* Zn(AsF6)2 [P-1, No. 2], electrons: r2SCAN+SOC S (600 K, doping 1e+18 cm⁻³) -551 uV/K, S (600 K, doping 1e+19 cm⁻³) -354 uV/K, S (600 K, doping 1e+20 cm⁻³) -170 uV/K, S (600 K, doping 1e+21 cm⁻³) -47 uV/K
* TlHP2O7 [P2_1/c, No. 14], holes: r2SCAN+SOC (remark: The holes are so heavy that they may hop rather than move in bands, which the calculation assumes) S (600 K, doping 1e+18 cm⁻³) 801 uV/K, S (600 K, doping 1e+19 cm⁻³) 602 uV/K, S (600 K, doping 1e+20 cm⁻³) 403 uV/K, S (600 K, doping 1e+21 cm⁻³) 200 uV/K
* BiScSe3 [P2_1/m, No. 11], holes: r2SCAN+SOC (remark: The undoped crystal's own electrons and holes change the coefficient by 10 μV/K or more up to 10¹⁸ per cm³ at 600 K and up to 10¹⁹ at 900 K, and the second set's often at heavier doping and lower temperature too. Those values hang on the gap, and on giving electrons and holes the same relaxation time. r2SCAN usually makes a gap too narrow. HSE06 gives these bands a gap of 0.84 eV) S (600 K, doping 1e+18 cm⁻³) 529 uV/K, S (600 K, doping 1e+19 cm⁻³) 357 uV/K, S (600 K, doping 1e+20 cm⁻³) 168 uV/K, S (600 K, doping 1e+21 cm⁻³) 58 uV/K
* Cs2PoBr6 [Fm-3m], electrons: HSE06+SOC S (600 K, doping 1e+18 cm⁻³) -678 uV/K, S (600 K, doping 1e+19 cm⁻³) -481 uV/K, S (600 K, doping 1e+20 cm⁻³) -287 uV/K, S (600 K, doping 1e+21 cm⁻³) -101 uV/K
* Cu3AsSeS3 [Cm, No. 8], holes: HSE06+SOC S (600 K, doping 1e+18 cm⁻³) 248 uV/K, S (600 K, doping 1e+19 cm⁻³) 426 uV/K, S (600 K, doping 1e+20 cm⁻³) 252 uV/K, S (600 K, doping 1e+21 cm⁻³) 104 uV/K
* Ca2ZnP2 [Cmc21], holes: r2SCAN+SOC S (600 K, doping 1e+18 cm⁻³) 574 uV/K, S (600 K, doping 1e+19 cm⁻³) 379 uV/K, S (600 K, doping 1e+20 cm⁻³) 206 uV/K, S (600 K, doping 1e+21 cm⁻³) 90 uV/K
* LiSi2B [P4_2/nmc, No. 137], electrons: r2SCAN+SOC S (600 K, doping 1e+18 cm⁻³) -724 uV/K, S (600 K, doping 1e+19 cm⁻³) -526 uV/K, S (600 K, doping 1e+20 cm⁻³) -331 uV/K, S (600 K, doping 1e+21 cm⁻³) -150 uV/K
* InGeO3 [P-31m], electrons: r2SCAN+SOC S (600 K, doping 1e+18 cm⁻³) -412 uV/K, S (600 K, doping 1e+19 cm⁻³) -221 uV/K, S (600 K, doping 1e+20 cm⁻³) -75 uV/K
* SrNb8O14 [Pbam, No. 55], electrons: HSE06+SOC S (600 K, doping 1e+18 cm⁻³) -619 uV/K, S (600 K, doping 1e+19 cm⁻³) -423 uV/K, S (600 K, doping 1e+20 cm⁻³) -230 uV/K, S (600 K, doping 1e+21 cm⁻³) -72 uV/K
* Sr4ZrTi3O12 [Pmmm], electrons: r2SCAN+SOC S (600 K, doping 1e+18 cm⁻³) -704 uV/K, S (600 K, doping 1e+19 cm⁻³) -506 uV/K, S (600 K, doping 1e+20 cm⁻³) -311 uV/K, S (600 K, doping 1e+21 cm⁻³) -133 uV/K
* ordered CaTe0.8Se0.2 [Immm, No. 71], electrons: r2SCAN+SOC S (600 K, doping 1e+18 cm⁻³) -578 uV/K, S (600 K, doping 1e+19 cm⁻³) -380 uV/K, S (600 K, doping 1e+20 cm⁻³) -192 uV/K, S (600 K, doping 1e+21 cm⁻³) -62 uV/K
* Ag2BiScSe4 [P2/m, No. 10], holes: HSE06+SOC S (600 K, doping 1e+18 cm⁻³) 458 uV/K, S (600 K, doping 1e+19 cm⁻³) 270 uV/K, S (600 K, doping 1e+20 cm⁻³) 148 uV/K, S (600 K, doping 1e+21 cm⁻³) 72 uV/K
* HfZr2Pt4Sb4 [I-42m, No. 121], electrons: HSE06+SOC S (600 K, doping 1e+18 cm⁻³) -475 uV/K, S (600 K, doping 1e+19 cm⁻³) -284 uV/K, S (600 K, doping 1e+20 cm⁻³) -145 uV/K, S (600 K, doping 1e+21 cm⁻³) -92 uV/K
* Cs2PdC2 [P-3m1, No. 164], electrons: r2SCAN+SOC S (600 K, doping 1e+18 cm⁻³) -661 uV/K, S (600 K, doping 1e+19 cm⁻³) -464 uV/K, S (600 K, doping 1e+20 cm⁻³) -278 uV/K, S (600 K, doping 1e+21 cm⁻³) -114 uV/K
* CuTaO3 [C2/m], holes: r2SCAN+SOC (remark: The undoped crystal's own electrons and holes change the coefficient by 10 μV/K or more up to 10¹⁸ per cm³ at 900 K, and the second set's often at heavier doping and lower temperature too. Those values hang on the gap, and on giving electrons and holes the same relaxation time. r2SCAN usually makes a gap too narrow. HSE06 gives these bands a gap of 2.84 eV; The holes are so heavy that they may hop rather than move in bands, which the calculation assumes) S (600 K, doping 1e+18 cm⁻³) 839 uV/K, S (600 K, doping 1e+19 cm⁻³) 641 uV/K, S (600 K, doping 1e+20 cm⁻³) 442 uV/K, S (600 K, doping 1e+21 cm⁻³) 242 uV/K
* Cu2Al2Se3S [C2], holes: r2SCAN+SOC S (600 K, doping 1e+18 cm⁻³) 664 uV/K, S (600 K, doping 1e+19 cm⁻³) 467 uV/K, S (600 K, doping 1e+20 cm⁻³) 283 uV/K, S (600 K, doping 1e+21 cm⁻³) 150 uV/K
* Ba5Sb2OSe [P4/mmm, No. 123], holes: HSE06+SOC S (600 K, doping 1e+18 cm⁻³) 462 uV/K, S (600 K, doping 1e+19 cm⁻³) 266 uV/K, S (600 K, doping 1e+20 cm⁻³) 95 uV/K, S (600 K, doping 1e+21 cm⁻³) 47 uV/K
* calcium ferrite-type CaAl2O4, holes: r2SCAN+SOC S (600 K, doping 1e+18 cm⁻³) 730 uV/K, S (600 K, doping 1e+19 cm⁻³) 532 uV/K, S (600 K, doping 1e+20 cm⁻³) 336 uV/K, S (600 K, doping 1e+21 cm⁻³) 158 uV/K
* Sr4PdTi3O12 [P-1], electrons: r2SCAN+SOC (remark: The undoped crystal's own electrons and holes change the coefficient by 10 μV/K or more up to 10¹⁸ per cm³ at 900 K, and the second set's often at heavier doping and lower temperature too. Those values hang on the gap, and on giving electrons and holes the same relaxation time. r2SCAN usually makes a gap too narrow. HSE06 gives these bands a gap of 2.25 eV) S (600 K, doping 1e+18 cm⁻³) -542 uV/K, S (600 K, doping 1e+19 cm⁻³) -344 uV/K, S (600 K, doping 1e+20 cm⁻³) -154 uV/K, S (600 K, doping 1e+21 cm⁻³) -66 uV/K
* SrScO(AsO4) [C2/c, No. 15], electrons: HSE06+SOC S (600 K, doping 1e+18 cm⁻³) -491 uV/K, S (600 K, doping 1e+19 cm⁻³) -296 uV/K, S (600 K, doping 1e+20 cm⁻³) -123 uV/K
* Be2(BO3)F [R-3c, No. 167], holes: HSE06+SOC S (600 K, doping 1e+18 cm⁻³) 760 uV/K, S (600 K, doping 1e+19 cm⁻³) 562 uV/K, S (600 K, doping 1e+20 cm⁻³) 366 uV/K, S (600 K, doping 1e+21 cm⁻³) 185 uV/K
* KSc2F7 [Cmmm, No. 65], holes: r2SCAN+SOC (remark: The holes are so heavy that they may hop rather than move in bands, which the calculation assumes) S (600 K, doping 1e+18 cm⁻³) 900 uV/K, S (600 K, doping 1e+19 cm⁻³) 702 uV/K, S (600 K, doping 1e+20 cm⁻³) 503 uV/K, S (600 K, doping 1e+21 cm⁻³) 305 uV/K
* Ag3PO4 [I-42m], holes: r2SCAN+SOC (remark: The undoped crystal's own electrons and holes change the coefficient by 10 μV/K or more up to 10¹⁹ per cm³ at 600 K and up to 10²⁰ at 900 K, and the second set's often at heavier doping and lower temperature too. Those values, of which some even have their sign reversed, hang on the gap, and on giving electrons and holes the same relaxation time. r2SCAN usually makes a gap too narrow. HSE06 gives these bands a gap of 1.64 eV) S (600 K, doping 1e+18 cm⁻³) -134 uV/K, S (600 K, doping 1e+19 cm⁻³) 422 uV/K, S (600 K, doping 1e+20 cm⁻³) 361 uV/K, S (600 K, doping 1e+21 cm⁻³) 174 uV/K
* ordered Hf0.25Zr0.75O2 [I-42m, No. 121], electrons: r2SCAN+SOC S (600 K, doping 1e+18 cm⁻³) -602 uV/K, S (600 K, doping 1e+19 cm⁻³) -405 uV/K, S (600 K, doping 1e+20 cm⁻³) -221 uV/K, S (600 K, doping 1e+21 cm⁻³) -120 uV/K
* ScAgGe [P-62m, No. 189], electrons: r2SCAN+SOC (remark: The undoped crystal's own electrons and holes change the coefficient by 10 μV/K or more up to 10²¹ per cm³ at 300 K, up to 10²¹ at 600 K and up to 10²¹ at 900 K, and the second set's often at heavier doping and lower temperature too. Those values, of which some even have their sign reversed, hang on the overlap, and on giving electrons and holes the same relaxation time. r2SCAN can close a real gap. HSE06 gives these bands no gap) S (600 K, doping 1e+18 cm⁻³) -3 uV/K, S (600 K, doping 1e+19 cm⁻³) -3 uV/K, S (600 K, doping 1e+20 cm⁻³) -7 uV/K, S (600 K, doping 1e+21 cm⁻³) -24 uV/K
* Se2S [P1, No. 1], electrons: HSE06+SOC S (600 K, doping 1e+18 cm⁻³) -566 uV/K, S (600 K, doping 1e+19 cm⁻³) -369 uV/K, S (600 K, doping 1e+20 cm⁻³) -183 uV/K, S (600 K, doping 1e+21 cm⁻³) -58 uV/K
* Ca2BN2Cl [Pnma, No. 62], holes: r2SCAN+SOC S (600 K, doping 1e+18 cm⁻³) 786 uV/K, S (600 K, doping 1e+19 cm⁻³) 588 uV/K, S (600 K, doping 1e+20 cm⁻³) 390 uV/K, S (600 K, doping 1e+21 cm⁻³) 193 uV/K
* SrAl2GeO6 [C2/c, No. 15], electrons: HSE06+SOC S (600 K, doping 1e+18 cm⁻³) -477 uV/K, S (600 K, doping 1e+19 cm⁻³) -282 uV/K, S (600 K, doping 1e+20 cm⁻³) -112 uV/K
* AgCuGeSe3 [Cc, No. 9], holes: r2SCAN+SOC (remark: The undoped crystal's own electrons and holes change the coefficient by 10 μV/K or more up to 10¹⁹ per cm³ at 300 K, up to 10²⁰ at 600 K and up to 10²⁰ at 900 K, and the second set's often at heavier doping and lower temperature too. Those values, of which some even have their sign reversed, hang on the gap, and on giving electrons and holes the same relaxation time. r2SCAN usually makes a gap too narrow. HSE06 gives these bands a gap of 0.41 eV) S (600 K, doping 1e+18 cm⁻³) -42 uV/K, S (600 K, doping 1e+19 cm⁻³) 21 uV/K, S (600 K, doping 1e+20 cm⁻³) 219 uV/K, S (600 K, doping 1e+21 cm⁻³) 104 uV/K
* Rb2GeSi3O9 [P6_3/m, No. 176], holes: HSE06+SOC S (600 K, doping 1e+18 cm⁻³) 766 uV/K, S (600 K, doping 1e+19 cm⁻³) 567 uV/K, S (600 K, doping 1e+20 cm⁻³) 369 uV/K, S (600 K, doping 1e+21 cm⁻³) 175 uV/K
* moganite (SiO2), electrons: r2SCAN+SOC S (600 K, doping 1e+18 cm⁻³) -494 uV/K, S (600 K, doping 1e+19 cm⁻³) -299 uV/K, S (600 K, doping 1e+20 cm⁻³) -124 uV/K
* BaZr(AsO4)2 [C2/m, No. 12], electrons: r2SCAN+SOC S (600 K, doping 1e+18 cm⁻³) -632 uV/K, S (600 K, doping 1e+19 cm⁻³) -433 uV/K, S (600 K, doping 1e+20 cm⁻³) -235 uV/K, S (600 K, doping 1e+21 cm⁻³) -60 uV/K